First-principles data

Calculations on the trigonal Au-Cd-Sn compound AuCdSn2 (10-10) surface (P-3m1, #164) (15.6 Å thick film) with GGA-PBEsol yield an avg. NN distance rNN of 2.794 Å, a film thickness t from the outermost nuclear positions of 13.86 Å and a minimum interatomic distance of 2.771 Å.
With GGA-PBE, we obtain for the B1 PbSe (001) surface (9.3 Å thick film) an avg. NN distance rNN of 3.012 Å, a film thickness t from the outermost nuclear positions of 6.098 Å and a minimum interatomic distance of 2.975 Å.
With rVV10, we obtain for a 2D sheet of monoclinic GePtS2Se2 (P2/m, #10) (1L) an avg. NN distance rNN of 2.471 Å, a distance between the outermost atomic planes of 2.920 Å, a unit cell dimension a of 3.618 Å and a cell parameter along the b axis of 6.269 Å.
With GGA-PBEsol, we obtain for the (010) surface of Na2Ag3Cl5 (C2/m) (5.9 Å film) an avg. NN distance rNN of 2.568 Å, a film thickness t from the outermost nuclear positions of 4.171 Å and a minimum interatomic distance of 2.476 Å.